Computed values

According to PBEsol, cubic Si2C (Fd-3m, no. 227) has a ΔEf of 0.59 eV per atom. According to PBE, tetragonal intermetallic Mn2CoAu (P4/mmm, no. 123) (remark: not the ground state; doubtful: it includes the strain energy of another functional's geometry) has a ΔEf of 0.01 eV per atom. According to LDA, MgZn2As2P4 (P-42m) has a ΔEf of 0.05 eV per atom. At the PBEsol level, tetragonal Mo8MnCoPt2Ni4 (I4/mmm, no. 139) shows a ΔEf of -0.09 eV per atom. At the PBE level, a two-dimensional structure of BiSbI5Br shows a ΔEf of -0.61 eV per atom. According to PBE, trigonal intermetallic PdInSn2 (P-3m1, no. 164) (remark: doubtful: it includes the strain energy of another functional's geometry) has a ΔEf of -0.25 eV per atom. At the PBE level, cubic ordered Na0.75Li1.25Se (P-43m, no. 215) shows a ΔEf of -1.14 eV per atom. According to LDA, cubic In2Si2O7 (Fd-3m, no. 227) (remark: doubtful: it includes the strain energy of another functional's geometry) has a ΔEf of -2.59 eV per atom. At the r2SCAN+D3(BJ) level, HfSnTe4 (P2/m) shows a ΔEf of -0.53 eV per atom. According to PBEsol, cubic intermetallic Hf2ReZn (Fm-3m, no. 225) has a ΔEf of -0.29 eV per atom. At the PBE level, tetragonal potassium nickel sulfide (KNi2S2) (I4/mmm, no. 139) shows a ΔEf of -0.61 eV per atom. According to PBE, trigonal aluminum indium gallium oxide (Al3InGa4O12) (P-3m1, no. 164) has a ΔEf of -2.10 eV per atom.